Calculated properties

Formula & System & Theory & Remark & 0 K dissociation energy [eV] \\
\hline
gas-phase dissociation TiCp(NH2)2⁺ → Ti(NH2)2 + Cp⁺ & - & ωB97M-V//ωB97X-D3(BJ) & not checked against measurements & 6.17 \\
the gas-phase dissociation SiCl3(NEtMe)⁻ → SiCl3 + NEtMe⁻ & - & ωB97M-V//ωB97X-D3(BJ) & not checked against measurements & 3.82 \\
gas-phase reaction As(O)H$_{2}$⁺ → As(O)H⁺ (rearranged) + H & - & ωB97M-V//ωB97X-D3(BJ) & not checked against measurements & 0.54 \\
breakup of free Zr(SiH$_{3}$)Cl$_{3}$⁺ into the SiH$_{3}$⁺ fragment ion and its neutral partner ZrCl$_{3}$ & - & ωB97M-V//ωB97X-D3(BJ) & not checked against measurements & 1.36 \\
breakup of the free negative ion SiH$_{3}$O⁻ into SiH$_{3}$ and O⁻ fragments & parent molecule: siloxy radical & ωB97M-V//ωB97X-D3(BJ) & not checked against measurements & 6.35 \\
breakup of the free negative ion ReF$_{2}$⁻ into ReF and F⁻ fragments & - & ωB97M-V//ωB97X-D3(BJ) & not checked against measurements; a ground state's spin is unsure & 3.88 \\
gas-phase dissociation CF2=CH⁺ → C2HF + F⁺ & parent molecule: 2,2-difluorovinyl radical & ωB97M-V//ωB97X-D3(BJ) & not checked against measurements; a ground state's spin is unsure & 10.05 \\
the gas-phase dissociation AsFCl⁻ → AsCl + F⁻ & - & ωB97M-V//ωB97X-D3(BJ) & not checked against measurements & 2.52 \\
splitting of a free, rearranged MnS$_{2}$⁺ ion into neutral MnS and a singly charged sulfur cation & - & ωB97M-V//ωB97X-D3(BJ) & not checked against measurements; unsure, as CCSD(T) disagrees; spin-contaminated & 5.43 \\
the gas-phase dissociation ZrHCl⁺ → ZrH⁺ + Cl & - & ωB97M-V//ωB97X-D3(BJ) & not checked against measurements & 4.68 \\
the gas-phase dissociation NEt⁻ → H2CN⁻ + CH3 & parent molecule: ethylnitrene & ωB97M-V//ωB97X-D3(BJ) & not checked against measurements & 0.69 \\
breakup of the free negative ion SnCl$_{2}$(OH)$_{2}$⁻ into SnCl(OH)$_{2}$ and Cl⁻ fragments & - & ωB97M-V//ωB97X-D3(BJ) & not checked against measurements & 2.08 \\
removal of one neutral OH fragment from the free PO$_{2}$(OH)⁻ ion to leave PO$_{2}$⁻ & - & ωB97M-V//ωB97X-D3(BJ) & not checked against measurements & 2.41 \\
gas-phase dissociation VO(OMe)3⁻ → V(OMe)3⁻ + O & - & ωB97M-V//ωB97X-D3(BJ) & not checked against measurements & 6.62 \\
gas-phase dissociation TaCl4(NMe2)⁺ → TaCl4 + NMe2⁺ & - & ωB97M-V//ωB97X-D3(BJ) & not checked against measurements; a ground state's spin is unsure; the ion is taken intact, though it has a lower isomer & 3.41 \\
NCO⁻ + SiCl fragmentation channel of gas-phase SiCl(NCO)⁻ & - & ωB97M-V//ωB97X-D3(BJ) & not checked against measurements & 2.39 \\
gas-phase dissociation Ru(CO)(PMe3)⁻ → Ru(PMe3)⁻ + CO & - & ωB97M-V//ωB97X-D3(BJ) & not checked against measurements; far from the other functionals; spin-contaminated & 2.05 \\
gas-phase dissociation InHEt2⁺ → InEt2 + H⁺ & - & ωB97M-V//ωB97X-D3(BJ) & not checked against measurements & 8.69 \\
gas-phase dissociation GaH(NMe2)⁺ → GaH + NMe2⁺ & - & ωB97M-V//ωB97X-D3(BJ) & not checked against measurements; a ground state's spin is unsure; the ion is taken intact, though it has a lower isomer & 3.82 \\
gas-phase dissociation Pt(MeCp)Me2⁻ → PtMe2 + MeCp⁻ & - & ωB97M-V//ωB97X-D3(BJ) & not checked against measurements & 2.33 \\
gas-phase dissociation iPrCpH⁺ → C8H11 (SMILES C[C](C)C1=CC=CC1) + H⁺ & parent molecule: 1-isopropylcyclopentadiene & ωB97M-V//ωB97X-D3(BJ) & not checked against measurements & 8.94 \\
the gas-phase dissociation HfCl(NMe2)3⁺ → Hf(NMe2)3 + Cl⁺ & - & ωB97M-V//ωB97X-D3(BJ) & not checked against measurements & 11.25 \\
gas-phase dissociation BuPO3H2⁺ (rearranged) → CH3CH2CH2CH2PO2OH + H⁺ & parent molecule: butylphosphonic acid & ωB97M-V//ωB97X-D3(BJ) & not checked against measurements & 9.77 \\
breakup of the free negative ion SiH$_{2}$Cl$_{2}$⁻ into SiHCl$_{2}$ and H⁻ fragments & - & ωB97M-V//ωB97X-D3(BJ) & not checked against measurements & 3.39 \\
gas-phase dissociation SiF3(OiPr)⁻ → SiF2(OiPr) + F⁻ & - & ωB97M-V//ωB97X-D3(BJ) & not checked against measurements; the ion is at best metastable; a dipole-bound anion wouldn't show in this basis & 3.01 \\
gas-phase dissociation Nb(vinyl)Cl4⁻ → NbCl4 + C2H3⁻ & - & ωB97M-V//ωB97X-D3(BJ) & not checked against measurements & 4.21 \\
gas-phase dissociation CuF(dmap)⁺ → Cu(dmap) + F⁺ & dmap: 1-dimethylamino-2-propoxo & ωB97M-V//ωB97X-D3(BJ) & not checked against measurements; the double hybrid and the other functionals disagree; a ground state's spin is unsure; the ion is at best metastable & 13.30 \\
the gas-phase dissociation SnMe3Ph⁻ → SnMe3⁻ + Ph & - & ωB97M-V//ωB97X-D3(BJ) & not checked against measurements; the ion is at best metastable & 1.27 \\
gas-phase dissociation AlHPh⁺ → AlPh + H⁺ & - & ωB97M-V//ωB97X-D3(BJ) & not checked against measurements & 8.96 \\
BiF$_{3}$⁺ → BiF$_{2}$⁺ + F (gas phase) & - & ωB97M-V//ωB97X-D3(BJ) & not checked against measurements & 0.63 \\
gas-phase dissociation SiCl3(Me-amd)⁻ → SiCl2(Me-amd) + Cl⁻ & Me-amd: N,N'-dimethylacetamidinato & ωB97M-V//ωB97X-D3(BJ) & not checked against measurements & 1.42 \\
loss of Cl⁺ from gas-phase MnCl(CO)3⁺ leaving neutral Mn(CO)3 & - & ωB97M-V//ωB97X-D3(BJ) & not checked against measurements; far from the other functionals & 10.42 \\